We ran r²SCAN on LaOs3IrAs12 (R-3) and found that its E_form is -0.53 eV/atom. We ran HSE06 on MgVO2 (I41/amd) and found that its E_form is -2.64 eV/atom. When MgTi36InSi16N18 (P-6m2) is calculated with r²SCAN, the shear modulus is 122 GPa and the modulus of elasticity is 300 GPa. We ran r²SCAN on BaCuN (C2/c) and found that its ρ_calc is 5.76 g/cc, its energy relative to the most stable decomposition products is -37 meV per atom, its energy of cohesion is 4.06 eV/atom and its electronic DOS g(E_F) is 0.02 per eV per atom. We ran r²SCAN on Th2ZrN4 (Pbam) and found that its shear modulus is 78 GPa and its modulus of elasticity is 205 GPa. When the KSc3Ta2W2O16(010) surface (P2/c) is calculated with HSE06, as a correction to r2SCAN, the ionization potential from the HSE06 hybrid functional is 7.99 eV and the HSE06 electron affinity is 3.04 eV. When Sc4RhSn4 (C2/m) is calculated with r²SCAN, the total magnetic moment per atom is 0.00 Bohr magnetons per atom. We ran r²SCAN on the K2PbO2(01-1) surface (P-1) and found that its ionization potential (IP) is 3.59 eV. When Mg16Sb8N23F (P1) is calculated with r²SCAN, the ρ_calc is 4.34 g/cc, the energy relative to the most stable decomposition products is 27 meV per atom and the energy of cohesion is 3.92 eV/atom. When the (100) surface of FeSi-type RuSi (P213) is calculated with r²SCAN (remark: on (100), nearest to Ru), the E_ads(dissociated CH4, adjacent fragments, r2SCAN) is 0.41 eV. When Co3V8O24 (P-1) is calculated with r2SCAN+U, the volume per atom is 11.4 Å^3/atom. When V7Ru5Pd4 (P4mm) is calculated with r²SCAN, the E_form is -0.23 eV/atom. When ZnRhTe (P-3m1) is calculated with r2SCAN+D4, the K_0 is 75 GPa. We ran r2SCAN+rVV10 on CsLiZn12Al2 (P-62m) and found that its calculated band gap is 0.00 eV. We ran HSE06 on GaCrO3 (R3c) and found that its E_form is -2.13 eV/atom. When the (110) surface of RbGaTe2 (I4/mcm) is calculated with r2SCAN+rVV10, the surface energy per unit area is 0.29 J/m^2. We ran r²SCAN on the (11-2) surface of BaPbO2 (C2/c) and found that its surface energy per unit area is 0.33 J/m^2. We ran learned potential, on a structure that it relaxed and DFT didn't on the Nb3Ir5(101) surface (I4/mmm) and found that its CO adsorption energy from a machine learning potential (structure relaxed with that potential, not DFT) is -1.90 eV. In experiments on MoC (phase not stated), the density is 9.15 g/cm³ (298 K). When MoC (Immm) is calculated with GGA-PBEsol, the ρ_calc is 8.75 g/cc, the energy relative to the most stable decomposition products is 132 meV per atom and the electronic DOS g(E_F) is 0.33 per eV per atom. When the (101) surface of CdO2 (Pnnm) is calculated with r2SCAN+rVV10, the ionization energy (IE) calculated with a semilocal XC functional is 4.94 eV and the semilocal electron affinity χ = E_vac − E_C is 3.57 eV. We ran rev-vdW-DF2 on Ga8AsBr8Cl7 (C2) and found that its E_form is -0.81 eV/atom. When Ba2TaO4 (I4/mmm) is calculated with r²SCAN, the E_form is -3.05 eV/atom. We ran r²SCAN on ScNi3Cu2 (P63mc) and found that its ρ_calc is 7.73 g/cc, its energy relative to the most stable decomposition products is 33 meV per atom, its energy of cohesion is 4.53 eV/atom and its electronic DOS g(E_F) is 0.81 per eV per atom. When Pt2B (P63/mmc) is calculated with r²SCAN, the ρ_calc is 17.36 g/cc, the energy relative to the most stable decomposition products is 91 meV per atom, the energy of cohesion is 6.04 eV/atom and the electronic DOS g(E_F) is 0.60 per eV per atom.